DFT results

compound & space group & system & theory & remark & result \\
\hline
cesium nonachlorodibismuthate (Cs$_{3}$Bi$_{2}$Cl$_{9}$) & P321, no. 150 & (10$\bar{1}$1) face, 10.8 Å slab & N12-SX & - & CBM depth below vacuum 2.7 eV \\
RuCoAl$_{2}$ & Pmm2, no. 25 & neutral missing Al atom (v$_\text{Al}$) (next to 6 Al, 2 Co and 6 Ru), 24-site supercell & DFT-LDA & - & DOS within ~0.4 eV of E$_{F}$ 0.828 states/eV per atom \\
Au4CuGa2 & Pbam & neutral Ga-on-Cu antisite, 28-atom cell & HSE & - & DOS within ~0.4 eV of E$_{F}$ 0.232 states/eV per atom \\
YbNi$_{2}$Ge$_{2}$ & I4/mmm, no. 139 & neutral B interstitial (B$_\text{i}$), 25-atom simulation cell, with respect to the elemental phases & PET-OMat-S (machine-learned potential) & - & defect formation energy 1.6 eV \\
MgScIrPt & P4mm & neutral Mg vacancy, 32-atom cell & r²SCAN & - & average outward displacement of the defect's nearest neighbors -0.029 Å; maximum displacement of a host atom from its unrelaxed position 0.127 Å \\
ζ′-Au$_{5}$Sn & - & Lu replacing Au (Lu$_\text{Au}$) (next to 10 Au and 2 Sn), substituted fraction x = 1/20 & WC & - & DOS within ~0.4 eV of E$_{F}$ 0.315 states/eV per atom \\
Sr$_{2}$AuCu & P2$_{1}$/m, no. 11 & - & DFT-LDA & - & DOS within ~0.2 eV of E$_{F}$ 0.540 states/eV per atom \\
Ba2InPbP & P21/m & - & BEEF-vdW & doubtful: it includes the strain energy of another functional's geometry & formation enthalpy -0.7 eV atom⁻¹ \\
TiWCoPtSi$_{4}$ & Cm, no. 8 & - & GGA-PBEsol & doubtful: the cell and its end members may not have kept one structure & E$_{mix}$ (ref. TiWPt$_{2}$Si$_{4}$ and TiWCo$_{2}$Si$_{4}$, both P2/m) 17.33 meV/atom \\
Co$_{4}$Ni & Immm, no. 71 & (010) face, 5.2 Å slab & HSE12s & doubtful: the cells may be in different spin or electronic states, so their differences needn't come from the stated change & DOS within ~0.2 eV of E$_{F}$ 0.168 states/eV per atom; spin polarization around the Fermi energy 33.00 %; maximum site-projected spin moment 2.487 Bohr magnetons \\
SrVNiAs2 & I-4m2 & neutral H interstitial, 25-atom cell, from the pure elements & r2SCAN+rVV10 & doubtful: it includes the strain energy of another functional's geometry & defect formation energy 0.4 eV \\
Zr$_{2}$TiN$_{2}$ & C2/m, no. 12 & - & r2SCAN+SOC & - & DOS within ~0.2 eV of E$_{F}$ 0.390 states/eV per atom \\
Sn$_{3}$Ge$_{3}$Se$_{2}$Te$_{4}$ & P1, no. 1 & Ga replacing Ge (Ga$_\text{Ge}$) (site 3 of 3), substituted fraction x = 1/6 & HSE & - & theoretical largest energy gap near the Fermi level 0.509 eV; theoretical E$_{LUMO}$ − E$_{HOMO}$ 0.000 eV \\
Ti$_{4}$NbGe$_{3}$ & I4/mcm, no. 140 & - & PET-OMAD-S (machine-learned potential) & - & volume per atom 16 Å³/atom \\
Ta2Cu3Ga & P2/m & - & HSE & - & theoretical band gap E$_{g}$ 0.0 eV \\
CoPt$_{2}$Ni$_{3}$ & P$\bar{3}$m1, no. 164 & (10$\bar{1}$0) face, 9.1 Å slab & r2SCAN+rVV10 & - & DOS within ~0.2 eV of E$_{F}$ 0.920 states/eV per atom; spin polarization around the Fermi energy -59.87 %; maximum site-projected spin moment 2.214 Bohr magnetons \\